Simulation summary

LDA (VWN) predicts that Co2AlGe in No. 123 (on the lattice of Co2AlSi) has a magnetic moment per atom of 0.2 μ_B/atom.